Simulation summary

Q: What does r2SCAN give for In substituting for Hf in a sheet of HfSHBr (1 in 9)?
A: The substitution energy is 5.18 eV.

Task: estimate the PET-OMat-S (machine-learned potential) result for a neutral Sn-on-Si antisite (site 4 of 4) in triclinic ordered Sn0.25Si0.25Ge0.5 (P1) (32-atom cell, μ_i = μ_i(pure element)).
Answer: formation energy 0.06 eV

Q: What does HSE06 give for the (11-20) surface plane of rhombohedral Zr2WVC4 (R3m) (7.9 Å thick film) (remark: doubtful: it includes the strain energy of another functional's geometry)?
A: The surface energy is 2.84 J/m².

Q: What does r2SCAN give for Mn substituting for Co in Co2B (I4/mcm) (1 in 16)?
A: The density of states within about 0.4 eV of the Fermi level is 0.655 states/eV per atom, the spin polarisation near the Fermi level is -56.99 %, the net spin moment of the cell is 23.09 μB and the largest spin moment on one atom is 3.006 μB.

Task: estimate the PBEsol result for tetragonal Cd2OSe (I-42d).
Answer: bulk modulus 74 GPa

Task: estimate the r2SCAN result for Co incorporated on the Cu sublattice in L10 AuCu (1/16 substitution).
Answer: density of states within about 0.4 eV of the Fermi level 0.304 states/eV per atom, net spin moment of the cell 2.056 μB and largest spin moment on one atom 2.139 μB

Q: What does evGW0@r2SCAN give for a neutral Br vacancy in HgC4N2H4Br2 (C2/m) (26-atom cell)?
A: The computed gap between filled and empty levels is 2.098 eV.

Q: What does r2SCAN give for Pd6AgAlGa (Fmm2)?
A: The density of states within about 0.4 eV of the Fermi level is 0.338 states/eV per atom, the shear modulus (Hill average) is 45.56 GPa, the Young's modulus (Hill average) is 125.0 GPa, the energy of mixing from Pd6AgAl2 and Pd6AgGa2 in the Fmmm structure is 0.613 meV/atom, the Poisson's ratio (Hill average) is 0.371 and the longitudinal speed of sound in a polycrystal is 4.615 km/s.

Task: estimate the HSE06 result for Se incorporated on the O sublattice in orthorhombic Sc3IrO (Cmcm) (1/6 substitution).
Answer: density of states within about 0.4 eV of the Fermi level 0.492 states/eV per atom

Q: What does rVV10 give for a sheet of ZrVTe4 (P2/m) (2 layers) (remark: doubtful)?
A: The density of states within about 0.2 eV of the Fermi level is 0.569 states/eV per atom and the spin polarisation near the Fermi level is 62.09 %.

Task: estimate the PET-OMat-S (machine-learned potential) result for a neutral Ni vacancy (5-fold site) in Sr2RhNi3Sb4 (P-4m2) (30-atom cell, from the pure elements).
Answer: formation energy 0.51 eV

Q: What does HSE06 give for Na3BiO4 (I4/mmm)?
A: The median energy of the optical transitions is 6.820 eV.

Task: estimate the PBEsol result for hexagonal Ta2RuAl3 (P63/mmc).
Answer: density of states within about 0.4 eV of the Fermi level 0.643 states/eV per atom

Task: estimate the HSE06 result for tetragonal Li4Be2SnGe (P-4m2).
Answer: density 3.670 g/cm³, mean distance to the nearest neighbour 2.563 Å, mean distance from Sn to its 8 nearest neighbours 2.643 Å and mean distance from Ge to its 8 nearest neighbours 2.544 Å

Task: estimate the r2SCAN result for the (110) surface plane of cubic HfRhPdSn (F-43m) (9.2 Å thick film).
Answer: surface energy 1.36 J/m²

Task: estimate the LDA (VWN) result for cubic DyHg (Pm-3m).
Answer: density of states within about 0.2 eV of the Fermi level 6.123 states/eV per atom, mean Fermi velocity 0.693 10⁵ m/s, spin polarisation near the Fermi level -89.69 % and largest spin moment on one atom 4.574 μB

Q: What does r2SCAN+D4 give for a sheet of Sb2SSeTe (Cm) (1 layer) (remark: doubtful)?
A: The electron affinity is 4.80 eV.

Task: estimate the r2SCAN+rVV10 result for a neutral B interstitial in Mg2Ni3B (R-3m) (24-atom cell, from the pure elements).
Answer: formation energy 0.64 eV

Q: What does HSE06 give for monoclinic HgPH3 (P21/m)?
A: The computed smallest direct gap is 2.743 eV and the median energy of the optical transitions is 5.080 eV.

Q: What does HSE03 give for a neutral Se interstitial in PdTeSe (P21/m) (48-atom cell)?
A: The density of states within about 0.4 eV of the Fermi level is 0.408 states/eV per atom.

Task: estimate the HSE03 result for cubic Ca6ZrSe8 (Fm-3m).
Answer: computed widest gap near the Fermi level 2.346 eV and computed gap between filled and empty levels 2.346 eV

Q: What does HISS give for the (110) surface plane of monoclinic CoNi4Cu5 (C2/m) (10.1 Å thick film)?
A: The computed band gap is 0.00 eV.

Q: What does r2SCAN+D3(BJ) give for Si substituting for P (next to 3 P) in P2Se (P21/m) (1 in 16)?
A: The substitution energy is 0.75 eV.

Task: estimate the r2SCAN result for tetragonal Ba2V5O9 (P4/mmm).
Answer: lattice constant a 3.922 Å and lattice constant c 11.72 Å